{"formula": "NaAu3ZrSe4", "sg": "P-43m", "xc": "r2SCAN", "mean atomic volume [Å^3/atom]": 27}
{"formula": "Cs₂MoF₅", "sg": "P4/mmm", "case": "(001) plane strained biaxially by -0.75%", "xc": "r²SCAN+D3(BJ)-ATM", "remark": "not the ground state", "mean atomic volume [Å^3/atom]": 22}
{"formula": "SrMgPdSi₂", "sg": "I-4m2", "xc": "PET-OMat-S (machine-learned potential)", "mean atomic volume [Å^3/atom]": 20}
{"formula": "Hf₃Al₂B₄", "sg": "R32", "case": "+0.8% strain applied along the [1-100] axis", "xc": "LDA", "mean atomic volume [Å^3/atom]": 12}
{"formula": "W₂CrSi₂C₅", "sg": "P3m1", "xc": "HSE12", "remark": "doubtful", "mean atomic volume [Å^3/atom]": 12}
{"formula": "Pb₆SSe₅", "sg": "C2/m", "case": "(100) plane strained biaxially by +0.5%", "xc": "PET-OMat-S (machine-learned potential)", "mean atomic volume [Å^3/atom]": 30}
{"formula": "ZrTe₂S₆", "sg": "C2/m", "case": "(001) plane strained biaxially by -3%", "xc": "r²SCAN+D3(BJ)", "mean atomic volume [Å^3/atom]": 23}
{"formula": "TiW₃", "sg": "Fm-3m", "xc": "LDA", "mean atomic volume [Å^3/atom]": 15}